Calculated properties

When an O atom (bonded to 2 Ga at 1.96 to 2.09 Å, 1 Zn at 1.98 Å and 1 In at 2.08 Å; 2.5 Å from the defect's centre; 3.4 Å into the amorphous InGaZnO4 from the interface) at an O vacancy with 2 N in place of 2 O beside it (charge 0; 2.6 Å into the amorphous InGaZnO4 from the interface) in a stack of simulation model 2 of a non-crystalline SiO$_2$ layer over non-crystalline InGaZnO$_4$ is calculated with r2SCAN ΔSCF on HSE06 geometries (remark: atoms' shifts narrowly missed their lab check; one small model of the interface; includes a wider rearrangement of the stack; atoms move off their sites), the E$_B$(O 1s, with defect) − E$_B$(O 1s, same atom without defect) is 0.43 eV.

When a (V_O + 2F) defect near the interface of orthorhombic HfO$_2$(100) on an amorphous SiO$_2$ layer (located 0.3 Å inside the orthorhombic HfO$_2$ layer from interface 1) is calculated with HISS (remark: one site in one model; not checked against measurements), the reaction energy of passivation, atoms exchanged with F$_2$ molecules (negative if exothermic), E$_F$ at gap center of orthorhombic HfO$_2$ is -7.46 eV and the passivation reaction energy (negative if exothermic) from 2 HF, releasing H2 (Fermi level at mid-gap of orthorhombic HfO2) is -1.38 eV.

We ran ωB97M-V//r2SCAN+rVV10 on the ligand transfer F* + Hacac → acac* + HF, which hands acac to a top Li atom (originally bonded to 5 F) on LiF(100) (1.18 nm² cell) (remark: r2SCAN+rVV10 missed its lab check on barriers; a higher saddle may lie on the way; a lower path may exist; the barrier may be largely the molecule's release from another site; the saddle may be that of another motion) and found that its intrinsic barrier from the adsorbed state is 2.13 eV and its energy of the transition state relative to the isolated reactants is 1.49 eV.

When a Ge dangling bond backed by two Si and one Ge near the interface of SiO$_2$ on relaxed Si$_{0.25}$Ge$_{0.75}$(001) (0.9 Å into the Si0.25Ge0.75 from interface 1, total charge 0, reaction: Ge• + H2O → Ge-OH + H) is calculated with HISS (remark: one path at one site in one model; the released atom ends up bonded, not free; the products have a lower arrangement; not checked against measurements), the activation energy of the reverse reaction is 0.55 eV and the reaction energy is 0.74 eV.